| compound | space group | case | functional | remark | result |
|---|---|---|---|---|---|
| adlayer of vtms on Al/Cu-terminated η2-CuAl(001) (axes b < c < a) | - | 1.48 nm² cell, vtms: vinyltrimethylsilane, SiC5H12 | rev-vdW-DF2 | the surface itself rearranges; a forced packing, past saturation | Φ at 3.4 adsorbates per nm² 4.37 eV; average Bader charge per adsorbate at a coverage of 3.4 nm⁻² -1.22 e |
| an adlayer of acac on Al/Cu-terminated θ-CuAl2(101) | - | 1.88 nm² cell, acac: acetylacetonate | rev-vdW-DF2 | the surface itself rearranges | Φ at 4.3 adsorbates per nm² 3.28 eV; average Bader charge per adsorbate at a coverage of 4.3 nm⁻² -1.03 e |
| an adlayer of CH3C on Rh(100) | - | 1.16 nm² cell | rev-vdW-DF2 | the surface itself rearranges; a forced packing, past saturation | Φ at 13.8 adsorbates per nm² 3.07 eV; average Bader charge per adsorbate at a coverage of 13.8 nm⁻² -0.30 e |
| adsorbate layer of OH on NiAl(100) with Al termination | - | 1.0 nm² cell | rev-vdW-DF2 | - | Φ at 1.0 adsorbates per nm² 4.05 eV; average Bader charge per adsorbate at a coverage of 1.0 nm⁻² -0.96 e; Φ at 4.0 adsorbates per nm² 3.50 eV; average Bader charge per adsorbate at a coverage of 4.0 nm⁻² -0.93 e; Φ at 6.0 adsorbates per nm² 3.06 eV; average Bader charge per adsorbate at a coverage of 6.0 nm⁻² -0.92 e |
| one Ca atom on free-standing monolayer 1H-TaS2 with O in place of one S of the upper face | - | where it lands from above, in a periodic sheet of 48 atoms | rev-vdW-DF2 | - | work function on the side with the atom 4.82 eV |
| hafnium mononitride (HfN) | #225 | isolated [100] wire in vacuum, 0.62 nm in diameter,, 12 atoms per repeat, as Hf6N6 | r2SCAN meta-GGA | this method missed its lab check on elements' work functions | Φ 2.74 eV |